PET-OMAD-S (machine-learned potential) predicts that Y2PtAuZn2 (space group P4mm, no. 99) (SL with (m, n) = (2, 2)) has a ΔHf of -0.7 eV per atom. SevenNet-l3i5 (machine-learned potential) predicts that TiCoPtCu (space group Pmmm, no. 47) has a ΔHf of -0.4 eV per atom. HSE06 predicts that a two-dimensional crystal of titanium disulfide has a calculated minimum direct band gap of 1.111 eV. MACE-MPA-0+D3(BJ) (machine-learned potential) gives ordered W0.5Mo0.5Se0.5S0.5Te (space group P3m1, no. 156) (SL with (m, n) = (2, 2)) a volume per atom of 22 Å³ per atom.